Relaxed structures from a DFT study of these cases:
- an In dangling bond (backed by two P and one O) with added H near the interface of HfO2 on In-terminated InP(001)
- an In dangling bond (backed by two P and one O) near the interface of HfO2 on In-terminated InP(001)

They can include metastable forms and reference structures, such as a clean host or a free molecule. Learned potentials proposed many of the starting structures, and made any amorphous part.

A periodic cell (H3Hf40In48O91P40, charge +1), relaxed in r2SCAN:
222
Lattice="11.8136 0 0 0 11.8136 0 -0.8021 0.7051 27.9106" pbc="T T T"
In 9.155 5.587 0.144
O 1.337 1.61 0.225
In 11.666 8.825 0.226
In 5.273 9.245 0.216
H 9.652 10.47 0.325
In 8.788 0.173 0.592
In 11.545 3.124 0.71
In 2.733 0.126 1.125
P 7.168 4.502 1.48
P 1.335 4.841 1.643
P 4.013 7.549 1.629
P 10.043 7.478 1.632
P 6.938 10.543 1.714
P 4.315 1.912 1.838
P 1.047 10.354 1.976
P 10.03 1.718 2.135
In 5.662 6.067 2.954
In 8.47 9.003 3.058
In 2.643 3.331 3.202
In 11.567 6.082 3.187
In 5.61 0.198 3.288
In 8.419 3.212 3.331
In 2.66 8.923 3.323
In 11.509 0.149 3.436
P 4.231 4.699 4.64
P 7.055 7.514 4.596
P 1.255 1.713 4.708
P 10.017 4.665 4.701
P 9.934 10.424 4.681
P 4.103 10.514 4.736
P 7.052 1.653 4.802
P 1.143 7.521 4.788
In 11.468 3.122 6.129
In 2.745 6.097 6.149
In 5.619 9.002 6.135
In 2.647 0.198 6.213
In 5.565 3.174 6.186
In 8.523 6.096 6.156
In 11.474 9.069 6.167
In 8.553 11.943 6.194
P 1.222 4.577 7.578
P 10.047 1.612 7.658
P 4.115 1.693 7.673
P 7.048 4.636 7.679
P 4.134 7.584 7.689
P 9.992 7.587 7.653
P 7.098 10.446 7.66
P 1.136 10.536 7.674
In 0.06 6.406 8.816
In 8.454 3.023 9.059
In 2.649 9.088 9.146
In 5.605 11.969 9.052
In 2.648 3.162 9.155
In 5.577 6.099 9.193
In 8.566 9.028 9.215
In 11.491 11.972 9.211
H 10.379 5.363 9.899
P 7.042 1.57 10.597
P 1.16 1.712 10.621
P 4.137 10.568 10.565
P 4.035 4.666 10.671
P 7.083 7.544 10.669
P 1.171 7.628 10.691
P 10.073 10.435 10.715
P 9.799 4.393 10.764
In 5.512 3.07 11.986
In 5.587 9.096 12.047
In 2.67 12.042 12.029
In 8.529 11.903 12.093
In -0.191 3.224 12.169
In 8.464 6.033 12.215
In 2.55 6.119 12.239
In 11.442 8.933 12.341
P 10 1.698 13.431
P 6.925 4.495 13.505
P 1.304 10.541 13.51
P 4.134 1.64 13.609
P 4.101 7.721 13.556
P 7.018 10.505 13.606
P 0.955 4.799 13.778
P 9.971 7.33 13.754
In 11.359 11.883 14.708
In 2.814 3.436 14.764
In 5.591 6.145 14.846
In 8.323 2.904 14.874
In 8.395 8.902 15.017
In 2.954 9.39 15.105
In 5.744 12.124 15.122
O 10.185 10.196 15.166
O 3.949 5.084 15.602
In 10.988 6.023 15.82
O 7.239 1.486 15.934
O 9.492 4.333 15.894
O 7.093 7.181 15.888
O 4.458 10.618 16.037
H 2.088 8.932 16.512
O -0.41 7.952 16.735
O 2.489 3.085 16.81
O -0.186 11.84 16.762
O 0.937 5.659 17.138
Hf 10.714 9.88 17.056
O 8.616 9.055 17.16
Hf 3.115 5.125 17.45
O 5.055 1.167 17.566
O 6.989 3.638 17.686
Hf 8.917 4.103 17.8
O 2.988 7.132 17.845
O 6.809 11.251 17.781
O 9.1 2.062 17.912
O 10.239 5.779 17.93
Hf 7.185 7.41 17.881
O -0.065 2.846 17.959
Hf 4.831 10.866 17.974
Hf 7.099 1.532 18.149
Hf 3.391 2.024 18.238
Hf 0.969 7.561 18.237
O 4.386 3.864 18.346
O 5.457 6.317 18.346
O 5.816 8.815 18.27
O 0.584 9.557 18.342
O 9.744 11.151 18.309
Hf 10.921 1.098 18.39
O 2.929 11.794 18.425
Hf 0.057 4.568 18.816
O 7.831 5.614 18.954
Hf 8.102 10.195 19.024
O 2.03 4.876 19.22
Hf 5.973 4.574 19.448
Hf 4.241 7.672 19.422
O 8.492 7.994 19.403
O 3.975 9.78 19.538
O 9.914 4.167 19.617
O 0.448 11.91 19.613
Hf 1.864 10.448 19.681
O 6.29 2.594 19.834
O -0.224 6.863 19.886
O 2.135 8.189 19.95
O 7.722 12.281 19.89
Hf 9.503 6.347 20.033
O 3.077 2.487 20.152
O 10.394 1.506 20.511
O 4.155 5.629 20.499
O 6.796 9.827 20.622
O 9.501 10.143 20.6
O 5 12.114 20.646
O 0.306 4.061 20.796
Hf 2.314 4.308 21.174
O 0.539 9.903 21.344
Hf 10.953 11.485 21.255
Hf 6.763 1.409 21.402
O 4.85 8.009 21.38
Hf 4.97 10.228 21.43
Hf 10.237 3.298 21.481
O 6.488 4.997 21.485
O 2.829 11.097 21.492
O 9.3 5.226 21.742
Hf 0.98 7.798 21.717
Hf 3.38 1.265 21.755
O 8.235 2.744 22.044
Hf 8.211 9.901 22.113
O 1.974 2.682 22.317
Hf 5.012 6.142 22.33
O 1.823 5.987 22.36
O 5.008 2.103 22.521
O 8.221 7.976 22.488
O 6.717 11.415 22.601
O 0.436 12.275 22.615
O 9.667 11.23 22.835
O -0.48 7.718 22.938
O 2.295 8.759 22.979
O 3.914 4.535 23.064
Hf 7.853 4.616 23.163
O -0.608 3.406 23.263
Hf 1.626 10.69 23.261
O 4.615 10.2 23.412
O 2.741 0.762 23.752
Hf 0.763 2.067 23.913
O 6.519 6.073 23.851
O 4.029 6.805 24.128
O 8.045 9.848 24.25
O 6.553 3.281 24.333
O 9.085 5.948 24.312
O -0.061 10.021 24.292
Hf 4.608 3.003 24.398
Hf 2.222 5.673 24.404
Hf 8.049 7.75 24.474
O 8.961 3.434 24.579
Hf 6.253 10.885 24.605
O 10.839 0.92 24.741
O 2.182 3.593 24.686
O 0.187 5.903 24.798
O 5.995 8.481 24.759
Hf 3.731 8.814 24.77
Hf 9.882 10.802 24.803
O 5.237 0.914 24.931
Hf -0.118 8.042 24.907
O 2.452 10.374 25.119
Hf 10.436 4.664 25.151
O 1.963 7.609 25.28
O 7.959 12.022 25.288
O 9.795 8.577 25.392
Hf 7.814 2.144 25.599
Hf 5.494 6.56 25.708
Hf 3.409 12.091 25.767
O 1.434 1.224 25.906
O -0.078 3.236 25.882
O 4.969 4.628 25.95
O 4.834 10.438 26.083
O 3.72 2.385 26.387
O 7.345 6.887 26.381
Hf -0.611 1.195 26.635
Hf 1.853 3.274 26.675
O 2.237 5.232 26.684
O 4.181 7.798 26.65
O 10.679 11.069 26.741
O 9.401 2.002 26.961
O 9.806 5.045 27.112
O 0.2 8.201 27.067
O 6.749 2.265 27.301
In 2.006 7.177 27.492
O 3.137 11.579 27.735
In 5.126 3.475 27.792

A periodic cell (H3Hf40In48O91P40, net moment 1 μB), relaxed in r2SCAN:
222
Lattice="11.8136 0 0 0 11.8136 0 -0.8021 0.7051 27.9106" pbc="T T T"
O 1.343 1.595 0.226
In 9.156 5.581 0.158
In 11.665 8.829 0.236
In 5.266 9.193 0.197
H 9.703 10.467 0.355
In 8.803 0.158 0.597
In 11.554 3.113 0.721
In 2.74 0.108 1.127
P 7.168 4.501 1.495
P 1.374 4.82 1.611
P 4.002 7.534 1.647
P 10.054 7.467 1.635
P 6.952 10.491 1.662
P 4.324 1.898 1.829
P 1.053 10.344 1.986
P 10.041 1.702 2.14
In 5.649 6.054 2.986
In 8.477 8.996 3.067
In 5.619 0.135 3.235
In 2.666 3.326 3.211
In 11.618 6.076 3.155
In 8.437 3.207 3.339
In 2.657 8.914 3.35
In 11.512 0.131 3.459
P 10.093 4.649 4.644
P 7.047 7.519 4.602
P 7.062 1.58 4.729
P 1.271 1.706 4.701
P 4.207 4.709 4.686
P 9.944 10.394 4.699
P 4.11 10.51 4.737
P 1.142 7.507 4.798
In 5.548 3.069 6.102
In 8.641 6.146 6.068
In 2.653 0.198 6.228
In 11.513 3.126 6.155
In 2.683 6.084 6.235
In 5.608 9.002 6.169
In 11.47 9.022 6.221
In 8.56 11.932 6.197
P 7.394 4.315 7.339
P 10.097 1.567 7.641
P 4.097 1.719 7.697
P 1.142 4.623 7.653
P 4.076 7.626 7.713
P 9.985 7.567 7.695
P 1.127 10.54 7.671
P 7.074 10.474 7.668
H 6.522 5.126 8.227
In 8.644 3.014 9.132
In 11.488 6.101 9.149
In 5.593 11.998 9.076
In 2.582 3.186 9.169
In 8.523 9.022 9.202
In 2.564 9.073 9.175
In 11.498 11.951 9.226
In 5.345 6.24 9.435
P 7.051 1.631 10.585
P 9.998 4.61 10.584
P 4.099 10.581 10.565
P 1.121 1.722 10.654
P 1.086 7.595 10.675
P 7.054 7.61 10.739
P 10.038 10.436 10.711
P 3.881 4.668 10.804
In 5.502 3.111 11.992
In 2.653 12.065 12.041
In -0.296 3.272 12.139
In 8.54 6.032 12.128
In 5.549 9.156 12.092
In 8.498 11.916 12.083
In 2.401 6.16 12.328
In 11.433 8.936 12.327
P 9.972 1.696 13.43
P 6.963 4.535 13.459
P 1.291 10.551 13.521
P 4.128 1.666 13.617
P 4.06 7.736 13.572
P 7.001 10.543 13.641
P 9.96 7.346 13.752
P 0.857 4.771 13.858
In 11.343 11.892 14.704
In 2.785 3.45 14.762
In 5.588 6.155 14.806
In 8.302 2.919 14.856
In 8.383 8.905 15.006
In 2.937 9.407 15.122
In 5.727 12.161 15.138
O 10.17 10.207 15.176
O 3.958 5.083 15.6
In 11 6.008 15.796
O 9.467 4.331 15.898
O 7.071 7.187 15.89
O 7.231 1.516 15.956
O 4.45 10.63 16.053
H 2.094 8.958 16.55
O -0.404 7.95 16.735
O 2.495 3.089 16.82
O -0.191 11.841 16.765
Hf 10.708 9.873 17.054
O 0.955 5.664 17.156
O 8.613 9.055 17.162
Hf 3.124 5.126 17.447
O 5.059 1.169 17.579
O 6.992 3.638 17.712
Hf 8.925 4.099 17.802
O 6.814 11.253 17.796
O 9.105 2.058 17.93
O 10.253 5.772 17.928
O 2.999 7.133 17.853
Hf 7.187 7.409 17.877
O -0.062 2.844 17.964
Hf 4.834 10.868 17.981
Hf 7.104 1.533 18.16
Hf 3.395 2.03 18.245
Hf 0.975 7.565 18.231
O 5.821 8.815 18.28
O 9.748 11.145 18.32
Hf 10.926 1.093 18.388
O 4.395 3.866 18.353
O 5.464 6.317 18.364
O 0.576 9.559 18.355
O 2.932 11.797 18.439
Hf 0.069 4.569 18.816
O 7.841 5.616 18.953
Hf 8.107 10.189 19.028
O 2.045 4.861 19.226
Hf 4.246 7.671 19.429
O 8.501 7.993 19.404
Hf 5.983 4.571 19.452
O 3.979 9.779 19.546
O 9.926 4.168 19.621
O 0.452 11.912 19.621
Hf 1.865 10.447 19.683
O 6.289 2.59 19.85
O -0.214 6.862 19.888
O 7.73 12.279 19.906
Hf 9.513 6.345 20.027
O 2.14 8.19 19.954
O 3.087 2.486 20.162
O 10.4 1.507 20.521
O 4.156 5.626 20.514
O 6.801 9.823 20.629
O 9.507 10.137 20.608
O 5.006 12.112 20.658
O 0.314 4.065 20.802
Hf 2.321 4.307 21.178
Hf 10.956 11.485 21.259
Hf 6.771 1.407 21.411
O 4.854 8.007 21.39
O 0.544 9.901 21.351
Hf 4.974 10.224 21.433
Hf 10.247 3.301 21.483
O 6.495 4.998 21.492
O 2.834 11.094 21.497
O 9.305 5.228 21.743
Hf 0.986 7.792 21.72
Hf 3.387 1.262 21.762
O 8.243 2.745 22.052
Hf 8.217 9.898 22.118
O 1.98 2.679 22.322
Hf 5.018 6.139 22.338
O 1.83 5.986 22.368
O 5.012 2.101 22.532
O 8.225 7.973 22.494
O 6.723 11.412 22.61
O 0.442 12.273 22.618
O 9.669 11.232 22.839
O -0.472 7.712 22.944
O 2.297 8.754 22.987
O 3.922 4.534 23.08
Hf 7.862 4.615 23.167
O -0.603 3.404 23.269
Hf 1.631 10.688 23.262
O 4.619 10.194 23.414
O 2.747 0.756 23.756
Hf 0.769 2.066 23.918
O 6.526 6.069 23.86
O 4.036 6.804 24.141
O 6.561 3.276 24.337
O 9.094 5.945 24.316
O 8.053 9.845 24.254
O -0.056 10.018 24.291
Hf 4.616 3.001 24.407
Hf 2.23 5.669 24.418
Hf 8.057 7.747 24.48
O 8.967 3.433 24.589
Hf 6.26 10.879 24.609
O 10.846 0.919 24.744
O 2.186 3.586 24.691
O 0.192 5.901 24.809
O 6.007 8.478 24.763
Hf 3.734 8.813 24.777
Hf 9.889 10.8 24.805
O 5.247 0.908 24.937
Hf -0.108 8.041 24.913
O 2.452 10.371 25.121
Hf 10.44 4.661 25.164
O 1.971 7.606 25.297
O 7.965 12.014 25.3
O 9.802 8.574 25.392
Hf 7.818 2.139 25.605
Hf 5.502 6.56 25.717
Hf 3.417 12.085 25.771
O 1.441 1.221 25.908
O -0.071 3.234 25.89
O 4.985 4.626 25.96
O 4.832 10.43 26.072
O 3.728 2.379 26.386
O 7.355 6.884 26.387
Hf -0.604 1.19 26.64
Hf 1.862 3.265 26.684
O 2.258 5.226 26.671
O 4.198 7.81 26.663
O 10.693 11.064 26.738
O 9.407 1.992 26.963
O 9.808 5.037 27.121
O 0.195 8.199 27.071
O 6.757 2.26 27.307
In 1.985 7.155 27.518
O 3.146 11.56 27.734
In 5.138 3.473 27.805

A periodic cell (H3Hf40In48O91P40, net moment 1 μB), relaxed in r2SCAN:
222
Lattice="11.8136 0 0 0 11.8136 0 -0.8021 0.7051 27.9106" pbc="T T T"
O 1.332 1.615 0.226
In 9.136 5.582 0.164
In 11.667 8.83 0.235
In 5.267 9.256 0.231
H 9.649 10.481 0.322
In 8.784 0.183 0.601
In 11.534 3.12 0.749
In 2.728 0.134 1.144
P 7.14 4.509 1.482
P 1.352 4.833 1.634
P 10.049 7.474 1.637
P 3.965 7.568 1.606
P 6.937 10.555 1.71
P 4.317 1.915 1.85
P 1.031 10.367 1.985
P 9.994 1.726 2.16
In 5.588 6.073 2.94
In 8.485 9.02 3.051
In 2.645 3.333 3.23
In 11.6 6.093 3.186
In 5.613 0.194 3.307
In 2.651 8.941 3.334
In 8.399 3.256 3.387
In 11.485 0.157 3.458
P 6.95 7.603 4.522
P 1.258 1.702 4.718
P 4.207 4.702 4.687
P 10.131 4.655 4.719
P 9.939 10.404 4.712
P 4.089 10.526 4.747
P 7.05 1.632 4.825
P 1.162 7.523 4.797
In 7.921 5.531 5.59
In 2.631 0.189 6.232
In 5.534 3.13 6.229
In 11.533 3.119 6.196
In 2.694 6.079 6.22
In 5.583 9.023 6.172
In 11.52 9.065 6.185
In 8.557 11.935 6.22
H 9.361 6.853 7.059
P 10.057 1.608 7.673
P 4.083 1.664 7.713
P 1.188 4.607 7.673
P 4.123 7.579 7.712
P 1.141 10.535 7.705
P 7.087 10.452 7.682
P 7.001 4.584 7.765
P 10.171 7.69 7.864
In 8.566 3.089 9.129
In 5.613 11.982 9.09
In 2.624 3.158 9.182
In -0.232 6.045 9.224
In 5.551 6.098 9.234
In 2.612 9.042 9.178
In 11.492 11.974 9.238
In 8.521 9.052 9.266
P 7.086 1.595 10.6
P 10.03 4.579 10.597
P 4.131 10.551 10.574
P 1.152 1.706 10.665
P 4.012 4.662 10.714
P 7.077 7.534 10.7
P 1.151 7.583 10.706
P 10.079 10.431 10.745
In 5.54 3.08 11.983
In 2.682 12.038 12.042
In -0.256 3.251 12.15
In 8.581 6.005 12.13
In 5.578 9.09 12.065
In 8.536 11.907 12.105
In 2.523 6.129 12.28
In -0.333 8.914 12.347
P 10.005 1.689 13.45
P 6.994 4.512 13.458
P 1.322 10.537 13.534
P 4.16 1.645 13.609
P 4.108 7.711 13.589
P 7.028 10.494 13.615
P 0.942 4.772 13.807
P 9.987 7.329 13.755
In 11.372 11.877 14.713
In 2.825 3.429 14.762
In 5.629 6.123 14.82
In 8.325 2.904 14.866
In 8.407 8.886 15.012
In 2.967 9.387 15.125
In 5.761 12.12 15.112
O 10.187 10.197 15.178
O 3.989 5.065 15.608
In 11.017 6.007 15.799
O 7.238 1.494 15.946
O 9.5 4.325 15.897
O 7.107 7.166 15.897
O 4.472 10.625 16.048
H 2.123 8.954 16.557
O -0.39 7.948 16.733
O 2.506 3.082 16.816
O -0.178 11.831 16.773
O 0.958 5.656 17.145
Hf 10.717 9.87 17.06
O 8.625 9.051 17.166
Hf 3.133 5.119 17.444
O 5.067 1.166 17.594
O 7 3.636 17.697
Hf 8.931 4.1 17.798
O 6.823 11.25 17.789
O 9.113 2.058 17.92
O 10.26 5.773 17.928
O 3.004 7.124 17.852
Hf 7.197 7.406 17.882
O -0.047 2.836 17.965
Hf 4.843 10.868 17.98
Hf 7.11 1.53 18.155
Hf 3.399 2.023 18.247
Hf 0.983 7.559 18.233
O 5.83 8.814 18.277
O 9.754 11.144 18.322
Hf 10.931 1.091 18.391
O 4.399 3.862 18.356
O 5.472 6.316 18.36
O 0.583 9.553 18.357
O 2.935 11.792 18.431
Hf 0.074 4.563 18.813
O 7.847 5.612 18.952
Hf 8.111 10.189 19.029
O 2.047 4.862 19.221
Hf 4.253 7.67 19.427
O 8.507 7.99 19.409
Hf 5.987 4.572 19.451
O 3.985 9.779 19.544
O 9.929 4.163 19.615
O 0.458 11.91 19.623
Hf 1.871 10.445 19.683
O 6.301 2.593 19.845
O -0.207 6.861 19.887
O 7.73 12.278 19.902
Hf 9.522 6.342 20.025
O 2.147 8.187 19.953
O 3.086 2.484 20.161
O 10.401 1.502 20.517
O 4.161 5.63 20.507
O 6.801 9.825 20.628
O 9.505 10.136 20.61
O 5.005 12.113 20.656
O 0.316 4.063 20.797
Hf 2.322 4.306 21.177
O 0.546 9.9 21.348
Hf 10.958 11.48 21.259
Hf 6.769 1.409 21.409
O 4.857 8.008 21.389
Hf 4.975 10.226 21.437
Hf 10.245 3.296 21.48
O 6.496 4.997 21.488
O 2.835 11.093 21.498
O 9.307 5.227 21.739
Hf 0.988 7.795 21.717
Hf 3.386 1.262 21.764
O 8.244 2.744 22.05
Hf 8.212 9.901 22.121
O 1.978 2.678 22.321
Hf 5.017 6.14 22.335
O 1.826 5.985 22.364
O 5.013 2.101 22.528
O 8.217 7.978 22.497
O 6.717 11.413 22.609
O 0.438 12.27 22.62
O 9.668 11.231 22.839
O -0.476 7.715 22.934
O 2.298 8.756 22.984
O 3.918 4.532 23.066
Hf 7.864 4.619 23.165
O -0.605 3.396 23.257
Hf 1.63 10.688 23.266
O 4.617 10.197 23.42
O 2.742 0.756 23.757
Hf 0.762 2.067 23.916
O 6.524 6.07 23.855
O 4.031 6.802 24.132
O 6.562 3.276 24.33
O 9.092 5.952 24.316
O 8.041 9.85 24.258
O -0.06 10.021 24.293
Hf 4.614 3.005 24.407
Hf 2.224 5.67 24.411
Hf 8.047 7.751 24.482
O 8.97 3.441 24.586
Hf 6.25 10.887 24.614
O 10.838 0.919 24.746
O 2.184 3.589 24.687
O 0.184 5.901 24.805
O 5.996 8.476 24.765
Hf 3.732 8.81 24.782
Hf 9.882 10.803 24.808
O 5.235 0.912 24.937
Hf -0.119 8.041 24.904
O 2.452 10.371 25.126
Hf 10.431 4.672 25.182
O 1.961 7.608 25.284
O 7.96 12.025 25.291
O 9.794 8.58 25.385
Hf 7.82 2.147 25.603
Hf 5.495 6.556 25.714
Hf 3.406 12.091 25.775
O 1.433 1.224 25.91
O -0.075 3.233 25.874
O 4.967 4.621 25.937
O 4.831 10.437 26.091
O 3.718 2.385 26.391
O 7.35 6.883 26.383
Hf -0.611 1.197 26.642
O 4.184 7.789 26.649
Hf 1.851 3.272 26.68
O 2.241 5.231 26.674
O 10.678 11.07 26.743
O 9.404 2.009 26.965
O 9.802 5.045 27.132
O 0.18 8.199 27.06
O 6.748 2.272 27.295
In 1.98 7.168 27.496
O 3.131 11.59 27.742
In 5.125 3.48 27.8

A periodic cell (H3Hf40In48O91P40, charge -1), relaxed in r2SCAN:
222
Lattice="11.8136 0 0 0 11.8136 0 -0.8021 0.7051 27.9106" pbc="T T T"
O 1.315 1.623 0.216
In 9.118 5.589 0.173
In 5.267 9.276 0.24
In 11.654 8.841 0.251
H 9.761 10.547 0.484
In 8.82 0.238 0.633
In 11.536 3.144 0.787
In 2.725 0.147 1.147
P 7.097 4.534 1.431
P 1.383 4.85 1.615
P 3.958 7.588 1.592
P 10.06 7.463 1.651
P 6.96 10.578 1.666
P 4.322 1.921 1.837
P 1.02 10.39 1.982
P 9.954 1.814 2.206
In 5.595 6.106 2.949
In 8.487 9.039 3.037
In 2.662 3.348 3.228
In 11.636 6.081 3.209
In 5.624 0.184 3.29
In 2.657 8.968 3.327
In 11.465 0.201 3.443
In 8.321 3.369 3.458
P 6.95 7.661 4.512
P 1.276 1.706 4.705
P 4.214 4.712 4.689
P 10.204 4.692 4.748
P 9.952 10.415 4.698
P 4.089 10.542 4.739
P 7.055 1.593 4.819
P 1.191 7.548 4.794
In 7.787 5.422 5.413
In 2.633 0.195 6.223
In 5.567 3.131 6.221
In 11.573 3.149 6.174
In 2.704 6.089 6.221
In 5.593 9.049 6.16
In 11.52 9.064 6.171
In 8.567 11.928 6.218
H 9.356 6.826 7.032
P 10.073 1.626 7.653
P 4.09 1.667 7.706
P 1.216 4.612 7.691
P 4.144 7.587 7.71
P 1.142 10.536 7.697
P 7.097 10.456 7.693
P 7.021 4.608 7.753
P 10.16 7.67 7.833
In 8.561 3.1 9.102
In 5.617 11.988 9.085
In 2.644 3.158 9.187
In -0.234 6.048 9.207
In 5.564 6.08 9.226
In 2.619 9.042 9.163
In 11.49 11.984 9.219
In 8.53 9.034 9.252
P 7.096 1.598 10.595
P 10.035 4.577 10.59
P 4.133 10.552 10.57
P 1.156 1.706 10.661
P 4.018 4.665 10.728
P 7.08 7.531 10.7
P 1.153 7.583 10.697
P 10.084 10.427 10.732
In 5.551 3.08 11.977
In 2.684 12.037 12.034
In -0.255 3.251 12.139
In 8.585 6.002 12.118
In 5.581 9.088 12.054
In 8.535 11.897 12.088
In 2.517 6.125 12.273
In -0.329 8.914 12.33
P 10.007 1.68 13.44
P 7.001 4.509 13.459
P 1.325 10.536 13.531
P 4.164 1.644 13.606
P 4.108 7.709 13.582
P 7.029 10.49 13.613
P 9.991 7.326 13.749
P 0.937 4.768 13.812
In 11.373 11.873 14.706
In 2.828 3.429 14.755
In 5.628 6.12 14.808
In 8.328 2.892 14.856
In 8.409 8.879 15.003
In 2.968 9.382 15.119
In 5.761 12.113 15.106
O 10.187 10.194 15.176
O 3.991 5.063 15.608
In 11.02 5.999 15.787
O 7.237 1.489 15.945
O 9.501 4.313 15.891
O 7.105 7.161 15.893
O 4.469 10.622 16.052
H 2.118 8.94 16.547
O -0.394 7.942 16.732
O 2.506 3.079 16.812
O -0.18 11.826 16.77
O 0.959 5.651 17.143
Hf 10.714 9.864 17.055
O 8.623 9.047 17.161
Hf 3.131 5.114 17.442
O 5.064 1.163 17.596
O 6.997 3.63 17.695
Hf 8.928 4.095 17.789
O 3.002 7.12 17.849
O 6.821 11.246 17.786
O 9.112 2.054 17.917
O 10.258 5.767 17.919
Hf 7.194 7.402 17.876
O -0.042 2.827 17.966
Hf 4.84 10.867 17.983
Hf 7.109 1.525 18.152
Hf 3.394 2.019 18.245
Hf 0.981 7.554 18.229
O 5.829 8.81 18.274
O 9.75 11.139 18.317
Hf 10.93 1.084 18.388
O 4.397 3.857 18.355
O 5.47 6.311 18.354
O 0.582 9.548 18.352
O 2.93 11.788 18.43
Hf 0.072 4.558 18.809
O 7.845 5.608 18.945
Hf 8.107 10.182 19.025
O 2.046 4.856 19.221
Hf 5.985 4.568 19.448
Hf 4.25 7.663 19.425
O 8.505 7.984 19.403
O 3.979 9.772 19.54
O 9.927 4.158 19.605
O 0.455 11.903 19.62
Hf 1.867 10.437 19.682
O 6.299 2.589 19.841
O -0.212 6.854 19.88
O 7.726 12.273 19.899
Hf 9.518 6.335 20.02
O 2.143 8.18 19.951
O 3.082 2.48 20.157
O 10.397 1.493 20.51
O 4.158 5.635 20.498
O 6.796 9.82 20.621
O 9.502 10.129 20.605
O 4.999 12.104 20.645
O 0.31 4.061 20.793
Hf 2.316 4.301 21.18
O 0.54 9.893 21.342
Hf 10.953 11.473 21.258
Hf 6.761 1.403 21.406
O 4.854 8.006 21.386
Hf 4.97 10.22 21.436
Hf 10.238 3.288 21.472
O 6.49 4.988 21.482
O 2.831 11.084 21.496
O 9.299 5.219 21.728
Hf 0.983 7.786 21.718
Hf 3.376 1.255 21.76
O 8.241 2.734 22.046
Hf 8.206 9.896 22.115
O 1.966 2.667 22.312
Hf 5.012 6.134 22.332
O 1.815 5.978 22.363
O 5.005 2.091 22.517
O 8.213 7.972 22.483
O 6.706 11.406 22.603
O 0.432 12.26 22.619
O 9.658 11.228 22.833
O -0.482 7.71 22.933
O 3.907 4.522 23.042
O 2.288 8.749 22.983
O -0.619 3.376 23.241
Hf 7.861 4.608 23.165
Hf 1.625 10.681 23.267
O 4.609 10.187 23.417
O 2.738 0.752 23.753
O 6.521 6.062 23.843
Hf 0.748 2.063 23.915
O 4.024 6.796 24.123
O 8.031 9.841 24.246
O 6.557 3.261 24.308
O 9.089 5.944 24.303
O -0.066 10.015 24.288
Hf 4.601 3.004 24.398
Hf 2.216 5.666 24.42
Hf 8.042 7.743 24.472
O 8.96 3.44 24.599
Hf 6.241 10.877 24.613
O 10.829 0.911 24.745
O 2.172 3.583 24.675
O 0.172 5.897 24.81
O 5.99 8.464 24.758
Hf 3.724 8.799 24.79
Hf 9.873 10.797 24.805
O 5.235 0.906 24.935
Hf -0.125 8.039 24.909
O 2.445 10.367 25.124
Hf 10.414 4.674 25.207
O 1.953 7.603 25.288
O 7.951 12.005 25.298
O 9.784 8.574 25.37
Hf 7.799 2.134 25.596
Hf 5.494 6.549 25.714
Hf 3.4 12.088 25.774
O 1.423 1.216 25.908
O -0.084 3.221 25.852
O 4.941 4.613 25.88
O 4.821 10.427 26.086
O 3.708 2.383 26.374
O 7.357 6.875 26.363
Hf -0.625 1.192 26.644
O 4.182 7.772 26.637
Hf 1.839 3.265 26.674
O 2.233 5.225 26.655
O 10.66 11.063 26.733
O 9.387 1.995 26.961
O 9.801 5.051 27.142
O 0.164 8.21 27.054
O 6.74 2.287 27.28
In 1.952 7.157 27.514
O 3.127 11.603 27.738
In 5.116 3.497 27.78
